{"formula": "anatase TiO2", "sg": "I41/amd", "case": "Fe on Ti's site, in its lowest form at each charge", "xc": "HSE06", "remark": "an unsure charge correction; the supercell may bias an open shell's anisotropy; not checked against measurements", "formation enthalpy change ΔH_f of the defect (q = -2, E_F = E_VBM) at +1.5% hydrostatic volumetric strain [meV]": -110, "ΔE_form (+2% biaxial strain, (001) plane, q = -2, E_F at VBM) [meV]": -371, "formation energy relative to the unstrained crystal at +1% strain under [100] uniaxial stress, charge -2, Fermi energy at the valence band edge [meV]": -68}